Simulation summary

Compound	Space group	Case	Functional	Remark	Result
gas-phase ion-pair formation e⁻ + SbCl2(OiPr) → SbCl2⁻ + OiPr⁺ (rearranged) + e⁻	-	-	B2GP-PLYP-D3(BJ)//ωB97X-D3(BJ)	not checked against measurements; a ground state's spin is unsure	0 K thermochemical threshold energy 7.04 eV
gas-phase formation of RuH4F and HF from RuH3F2 and H2 by protonolysis	-	-	ωB97X-D3(BJ)	-	R_Ru–F (reacting bond in reactant 1) 1.89 Å; MBO(Ru–F) for the reacting bond in the first reactant 0.75; Hirshfeld partial charge on the Ru atom of the first reactant 0.59 e; r_H–H (reacting bond, reactant 2) 0.76 Å; MBO of the reacting H–H bond in reactant 2 1.00
SiH3SiH2 on N(CH3)2-covered, Si-terminated TaSi2(10-12) (N(CH3)2 coverage 3.9 nm⁻²)	-	surface cell area 1.53 nm²	r2SCAN+rVV10//rev-vdW-DF2	the same calculation in rev-vdW-DF2 missed its lab check on clean surfaces; the surface itself rearranges; an adsorbed state may be short-lived	E_f (vs. SiH4(g), H2(g)) -1.02 eV; change in adsorption energy relative to the clean surface (positive = weaker binding) 0.55 eV
Si0.5Ge0.5(100)-p(2×2) (clean, asymmetric-dimer model)	-	Si atom (in SiH3; bonded to 3 H, and to Si of the surface) of reacted Si2H6 (split into SiH3 (on Si) and SiH3 (on Ge)), surface coverage 0.82 nm⁻²	r2SCAN on r2SCAN+rVV10 geometries	one random arrangement of the alloy; other products may be lower	ground-state Bader charge of Si 1.96 e; final-state Bader charge of Si, including the core-hole charge 0.90 e; change in adsorbate Bader electron population from the ground state to the core-hole state (overestimates electron transfer) 0.83
bromellite (beryllium monoxide)	-	F on the O site paired with B on the Be site (F_O–B_Be), charge -2, atom: Be with 2 O at 1.65 to 1.67 Å, 1 F at 1.73 Å and 1 B at 1.90 Å, 1.7 Å from the defect	r2SCAN	-	ground-state Bader charge of Be 1.68 e; change in Be Bader charge relative to the perfect crystal -0.04 e
amorphous In-Ga oxide (In:Ga = 2:1)	-	In atom (bonded to 6 O; 2.75 Å from the defect) at interstitial H (charge +1; as a hydroxyl; nearest metals In at 2.5 Å, In at 2.7 Å, Ga at 2.7 Å, In at 2.7 Å and In at 2.9 Å)	LAK on r2SCAN geometries	such values missed their lab check, which had only other elements; a learned potential made the glass	quadrupole coupling constant C_Q of ¹¹⁵In 141 MHz
amorphous oxide of Ga and Zn in the atomic ratio 5:1	-	O atom (bonded to 2 Ga and 1 Zn; 3.31 Å from the defect) at an O vacancy holding one H (charge +1; as H on metal; the missing O was bonded to 2 Ga and 1 Zn; nearest metals Ga at 1.6 Å, Zn at 2.3 Å, Ga at 2.8 Å, Ga at 2.8 Å and Ga at 3.2 Å)	r2SCAN	not checked against measurements; a learned potential made the glass; without the cell's charged background, about 0.2 eV higher per unit of positive charge; with the core hole its sign may differ	initial-state contribution to the O 1s binding energy shift from the average over O atoms in the defect-free film 0.11 eV; initial-state O 1s core-level binding energy shift relative to the same atom in the defect-free structure 0.22 eV
non-crystalline As2Se3	-	reaction Se-Se + HF → Se-F + H-Se of one molecule with one Se-Se bond, lowest-lying among such bonds considered	r2SCAN on r2SCAN+rVV10 geometries	the same calculation in r2SCAN+rVV10 missed its lab check on reaction energies; a learned potential made the glass; the attacked bond doesn't fully break	energy of the product minus that of the free molecule plus the empty glass 1.19 eV
HF attack on a SiF3-Ge(SiH3)3 cluster representing SiGe with Si–Ge bond rupture in aqueous medium	-	3 additional explicit H₂O, etchant at 1 mol L⁻¹, associative reaction path	ωB97M-V/C-PCM//B3LYP-D4	this method missed its lab check; in ωB97M-V/SMD it lies below a neighboring minimum, so is no barrier from that side	G_rel of the Si–F bond-forming, H-transfer transition state TS1 (25 °C, zero at separated reactants) 35.7 kJ/mol; ΔG(TS3) vs. separated reactants (Si–O formation, H transfer, 25 °C) 67.6 kJ/mol
4H-SiC:Bi (P63mc, 0.781% of C sites, [Bi] = 3.8×10²⁰ cm⁻³)	-	neutral dopant in a periodic supercell, hexagonal site with 4 Si neighbors, undoped r2SCAN lattice parameters, 3m site symmetry, without SOC	LAK on r2SCAN geometries	not checked against measurements; another form is close in energy, and other methods may prefer it; its carriers are neither clearly free nor bound	dopant-induced VB edge shift (host-core reference) -0.080 eV; VBM spectral weight 83 %; proportion of the VBM wavefunction residing on Bi 0.9 %; difference in valence band edge energy between spin channels (minority minus majority) 0.001 eV
cubic Y2O3	Ia-3	Al on Y's site next to Zr on Y's site, charge +2, C1 symmetry, atom: the defect's Al, with 4 O as neighbours	r2SCAN	-	highest single-atom vibrational wavenumber with all other atoms frozen 432 cm^-1; middle principal Einstein frequency of the atom with the rest of the lattice held fixed 413 cm^-1; single-atom vibrational frequency in the softest direction with all other atoms frozen 405 cm^-1
Al2O3/GaN(0001) stack	-	Ga atom (bonded to 4 N at 1.90 to 1.96 Å; 4.0 Å from the defect's centre; 3.5 Å into the GaN from the interface at the Ga face (0001) of GaN) at interstitial H (charge -1; 0.1 Å into the amorphous Al2O3 from the interface at the Ga face (0001) of GaN) in a stack	r2SCAN ΔSCF on HSE06 geometries	atoms' shifts narrowly missed their lab check; one small model of the interface; the glass has partly ordered	Ga 2p binding energy shift with respect to the same atom without the defect -0.56 eV
amorphous Al2O3 with a surface OH density of 7.2 nm⁻²	-	Ru atom (in a molecule with no bond to the surface; bonded to 7 C) of intact adsorbed tricarbonyl(2,3-dimethylbutadiene)ruthenium, surface coverage 0.90 nm⁻²	HSE06 ΔSCF on r2SCAN+rVV10 geometries	its lab check passed, but had no case like this; one small patch, and a learned potential made the glass; the surface is metastable, as it has a lower form; its calibration, in a metal, may not carry over; less sure for a transition metal in a compound	Ru 3d5/2 binding energy (referenced to the vacuum level of the adsorbate-free surface, calibrated to one measured line) 287.05 eV
layer of O atoms adsorbed on the Pt(111) surface	-	4.2 O atoms per nm²	RPBE on rescaled rev-vdW-DF2 geometries	the same calculation in rev-vdW-DF2 missed its lab check on pure metals	reaction energy per O atom for H2O(g) → O* + H2(g), negative if exothermic 1.56 eV
beta-carborundum	-	native Si interstitial (Si_i), 3C polytype, charge +2, spin 1, about C3v symmetry, nucleus: Si with 4 C at 1.82 to 2.01 Å and 1 Si at 2.38 Å, 2.38 Å from the atom with the most spin, mean of 3 alike	r2SCAN on HSE06 geometries	the ground state is unsure; the cell is far too small for this state	net unpaired spin inside the atomic Voronoi polyhedron 0.035 electrons
α-cristobalite SiO2(101) with 4.9 single silanols per nm²	-	reaction O-Si(OH)(OEt)2* + H2O → O-Si(OH)2(OEt)* + EtOH (co-reactant's ligand exchange; following O-H* + Si(OEt)4 → O-Si(OEt)3* + EtOH and then O-Si(OEt)3* + H2O → O-Si(OH)(OEt)2* + EtOH; the grafted Si is bonded to one O of the surface), 1.63 nm² cell	HSE06-D3(BJ)//r2SCAN+rVV10	-	theoretical thin-slab band gap with surface states for the starting surface 6.96 eV; highest occupied orbital energy E_HOMO of the unreacted slab (vacuum level at zero) -8.05 eV; E_LUMO of the slab vs. vacuum (before the step) -1.09 eV; theoretical thin-slab band gap including surface states at the transition state 6.11 eV; theoretical band gap of the thin slab after the reaction step (surface states included, any gas-phase product removed) 6.86 eV; slab HOMO energy vs. vacuum after reaction (any gas-phase product removed) -8.04 eV
BBr3 + SiCl(CH3)3 → BBr2Cl + SiBr(CH3)3 (gas-phase ligand exchange)	-	-	CCSD(T)//ωB97X-D3(BJ)	not checked against measurements	reaction enthalpy ΔHr (298 K) -6.2 kJ/mol
GaN, layered hexagonal, buckling suppressed by constraint, cation-site dopants Mg (8.33%) and Ge (8.33%)	-	σ = 0, single SQS configuration, Ga40Mg4Ge4N48	r2SCAN+rVV10	-	Q_Bader(Ga), mean 1.70 e; Q_Bader(Mg), mean 1.71 e; Q_Bader(Ge), mean 2.11 e; Q_Bader(N), mean -1.74 e
Si(100)-(2×1):H (one H per dimer atom)	-	reaction Si-H* + GaMe3 → Si-Me* + GaHMe2 (ligand's swap with surface hydrogen), 1.18 nm² supercell	r2SCAN+rVV10	its k-points omit Γ, so the gap may be too wide	highest occupied orbital energy E_HOMO of the unreacted slab (vacuum level at zero) -5.25 eV; E_LUMO of the slab vs. vacuum (before the step) -3.56 eV; slab HOMO energy vs. vacuum after reaction (any gas-phase product removed) -5.08 eV
amorphous indium gallium zinc oxide with an atomic ratio of In:Ga:Zn = 2:1:3	-	O atom (bonded to 2 In and 1 Zn at 1.94 to 2.15 Å), defect-free, melt-quenched sample 3	LAK on r2SCAN geometries	such values missed their lab check; a learned potential made the glass; the sign means little, as η is near 1	¹⁷O C_Q 2.30 MHz
w-Zn0.67Mg0.33O with 8.33% Ga and 4.17% compensating vacancies on the cation sublattice	-	σ = 0, single SQS configuration, Zn26Mg16Ga4O48	HSE06	not checked against measurements	electromechanical coupling coefficient k_t² 16.6 %
amorphous oxide of Ga and Zn in the atomic ratio 2:1	-	O atom (bonded to 3 Ga; 2.39 Å from the defect) at an O vacancy holding one H (charge +1; as H on metal; the missing O was bonded to 2 Ga and 2 Zn; nearest metals Zn at 1.9 Å, Ga at 1.9 Å, Zn at 2.4 Å, Ga at 2.4 Å and Zn at 3.4 Å)	r2SCAN	not checked against measurements; a learned potential made the glass; without the cell's charged background, about 0.2 eV higher per unit of positive charge; with the core hole its sign may differ	initial-state contribution to the O 1s binding energy shift from the average over O atoms in the defect-free film -0.28 eV; initial-state O 1s core-level binding energy shift relative to the same atom in the defect-free structure 0.41 eV
bond scission in a free MgH(NiPr2) molecule to form MgH and NiPr2	-	-	B2GP-PLYP-D3(BJ)//ωB97X-D3(BJ)	not checked against measurements	BDE at 0 K 3.12 eV
bilayer of GaSe-type GaInS2 (S-Ga-In-S from the bottom) on GaSe in AbbA BccB stacking	-	site order bottom to top, uppercase = anion, coherently strained layers	HSE06 on r2SCAN+rVV10 geometries	not checked against measurements	energy of the top of the valence band measured from the vacuum level on the upper side, at 0.14 of the distance from Γ to K -6.569 eV; fraction of the VBM state localized on layer 1 from the bottom 71 %; fraction of the VBM state localized on layer 2 from the bottom 29 %; EC(Γ) − E_vac,top -4.311 eV; CBM weight on layer 1 from the bottom 9 %; CBM weight on layer 2 from the bottom 91 %